Computed values

The neutral V_O defect (site 6 of 8) in monoclinic Ag₂Te₃Mo₃O₁₆ (space group C2) (24-atom cell) was studied in PBEsol (remark: doubtful: differences from other cells or methods may come from unequal k-meshes, smearings or other settings), where its max. atomic spin moment m_s equals 0.465 Bohr magnetons.
Within r2SCAN, rhombohedral Ir₂PdSn₄ (space group R3̄m) is found to have a lattice parameter a of 4.205 Å and a unit cell dimension c of 28.25 Å.
Within HSE06, the Te_As defect (site 2 of 4) in monoclinic ordered AlAs₀.₈Sb₀.₂ (space group Cm) (1 in 20) is found to have a calculated max. energy gap near E_F of 1.633 eV and a calculated energy gap between occupied and unoccupied states of 0.000 eV.
Within BEEF-vdW, Ba substituting for Sr (8-fold site) in Sr3PdP4 (space group Immm) (1 in 12) (remark: doubtful: it includes the strain energy of another functional's geometry) is found to have a substitutional energy of 0.03 eV.
AgBi2SbTe4 (space group I4/mmm) was studied in r2SCAN, where its volume per atom equals 31.3 Å³/atom.
The (010) surface plane of monoclinic ordered PbSnSe₀.₅Te₁.₅ (space group C2/m) (8.9 Å film) was studied in r2SCAN, where its ionisation energy equals 4.56 eV.
Within r2SCAN, a neutral Ga-on-Cr antisite (site 1 of 2) in Cr4AuGaC2 (space group P-6m2) (32-atom cell) (remark: doubtful: the cells may be in different spin or electronic states, so their differences needn't come from the stated change) is found to have an average outward displacement of the defect's nearest neighbors of 0.036 Å and a maximum host-atom displacement of 0.142 Å.
Within r2SCAN, triclinic ordered Cs₀.₅Rb₁.₅Cd₂OSe₂ (space group P1) is found to have a CBM effective mass of 0.23 m_e.